Calculated properties

InAlGaNAs₂ (space group P1, triclinic)
functional: PET-OMat-S (machine-learned potential)
E_mix (ref. InAl₂NAs₂ and InGa₂NAs₂, both Cm): 11.67 meV/atom

Zr₂TiNbN₄(110) (space group P4mm, tetragonal), film thickness 11.1 Å
functional: rev-vdW-DF2
remark: doubtful: it includes the strain energy of another functional's geometry
surface energy σ: 1.58 J/m²

Ba4Ga6Al8SiGe (space group I-42m)
functional: HSE06
remark: doubtful
DOS near E_F (about ±0.4 eV): 0.174 states/eV per atom

SrIrCuZn(112̄0) (space group R3m, rhombohedral), film thickness 8.6 Å
functional: PBEsol
surface energy σ: 1.19 J/m²

Zr₄Al(110) (space group I4/m, tetragonal), film thickness 14.9 Å
functional: LDA
workfunction: 2.88 eV

Au₂AgIn₂Sn (space group P4̄m2, tetragonal)
functional: r2SCAN
remark: doubtful
DOS near E_F (about ±0.4 eV): 0.384 states/eV per atom

lead(II) oxide(100) (space group P2₁2₁2₁, orthorhombic), film thickness 7.9 Å
functional: r2SCAN
CBM depth below vacuum: 2.75 eV

CaMg₂Cu₄ (space group I4/mmm, tetragonal), neutral Cu vacancy defect, 28-site supercell
functional: r2SCAN
DOS near E_F (about ±0.4 eV): 0.371 states/eV per atom